First-principles data

A surface W atom (bonded to 10 W, and to Al of the adsorbate; level with the adsorbate-free surface's top heavy atom; one of 2 alike) beside reacted AlMe2(OiPr) (split into C4H10AlO (on W) and CH3 (on W)) on pristine tungsten (110) substrate (at a coverage of 0.88/nm²) was studied in r²SCAN+rVV10 (remark: other products may be lower), where its smallest bond length d(W–W) equals 2.68 Å, its longest W-W bond distance equals 3.24 Å and its bond length between surface W and adsorbate Al equals 2.68 Å.